Calculated properties

| compound | symmetry | case | theory | remark | result |
|---|---|---|---|---|---|
| black P | Cmce | electrons | r2SCAN with spin–orbit coupling | The undoped crystal's own electrons and holes change the coefficient by 10 μV/K or more up to 10¹⁹ per cm³ at 300 K, up to 10¹⁹ at 600 K and up to 10²⁰ at 900 K, and the second set's often at heavier doping and lower temperature too. Those values hang on the gap, and on giving electrons and holes the same relaxation time. r2SCAN can close a real gap. HSE06 gives these bands a gap of 0.41 eV | maximum S²σ/τ at 300 K for abs(S) ≥ 100 μV/K 2.1 ×10¹⁰ W/(m K² s); maximum S²σ/τ at 600 K for abs(S) ≥ 100 μV/K 38 ×10¹⁰ W/(m K² s) |
| Sr₃Sn₂O₇ | I4/mmm | positive charge carriers (holes) | HSE06 with spin–orbit coupling | - | S (300 K, doping 1e+18 cm⁻³) 618 μV K⁻¹; S (300 K, doping 1e+19 cm⁻³) 420 μV K⁻¹; S (300 K, doping 1e+20 cm⁻³) 227 μV K⁻¹; S (300 K, doping 1e+21 cm⁻³) 81 μV K⁻¹ |
| NaMnCrF₆ | P321 | T = 300 K | r2SCAN+U | - | cutoff frequency for 50% of the phonon heat transport 45 cm⁻¹; cutoff frequency for 90% of the phonon heat transport 130 cm⁻¹ |
| Li₂BeSiO₄ | Pc | - | r2SCAN | - | avg. on-site spring constant k of Li 82 N/m; avg. on-site spring constant k of Be 250 N/m; avg. on-site spring constant k of Si 762 N/m; avg. on-site spring constant k of O 322 N/m |